Calculations on the O interstitial near the interfaces of a HfO2/SiO2/Si(001) gate stack (3.5 Å into the Si from interface 1, the upper (001) face of Si against SiO2, bonded to 2 Si at charge 0) with r2SCAN (remark: one site in one model; shallow levels aren't counted) yield a q for all EF within the Si band gap of 0.00 e. Calculations on a Si dangling bond (backed by two Ge and one Si) near the interface of HfO2/SiO2 on Si0.75Ge0.25(001) strained to Si (0.6 Å into the Si0.75Ge0.25 from interface 4, the lower (001) face of Si0.75Ge0.25 against SiO2, total charge 0, reaction: Si• + H2 → Si-H + H) with r2SCAN (remark: one path at one site in one model; the released atom ends up bonded, not free; an end point may not be fully relaxed; the same calculation in HSE06 missed its lab check) yield a forward activation energy of 0.99 eV. Calculations on the reaction Ru(tmm)(CO)3 → Ru(tmm)(CO)2* + CO (Ru(tmm)(CO)3 = tricarbonyl(trimethylenemethane)ruthenium) at a full inhibitor layer of butanoic acid (bound by nPrCOOH + OH* → C4H7O2* + H2O; 3.4 per nm²) on amorphous SiO2 with 4.1 OH per nm² (1.45 nm² cell, gas at 10 Pa) with transition-state theory on HSE06-D3(BJ)//r²SCAN+rVV10 (remark: not checked against measurements; an unconfirmed saddle; one patch of a glass that a learned potential made; the separated products may be too high; the slab has a lower form; with estimated vibrations) yield a base-10 logarithm of the per-site net rate in s⁻¹ at 150 °C, assuming no competing reactions of -19.1, a base-10 logarithm of the per-site net rate in s⁻¹ at 250 °C, assuming no competing reactions of -15.7 and a base-10 logarithm of the per-site net rate in s⁻¹ at 350 °C, assuming no competing reactions of -13.4. With rev-vdW-DF2, we obtain for N2H4* → 2 NH2* on Cp-precovered Ru(0001) (1.9 Cp/nm²) (1.59 nm² cell) a N···N distance in the TS, breaking bond of 1.80 Å, an imaginary frequency of the transition state (magnitude, rigid slab) of 462 1/cm, a net Bader charge on the adsorbate in the activated complex of -0.10 e and a ZPE(TS) − ZPE(reactant state) of -0.09 eV.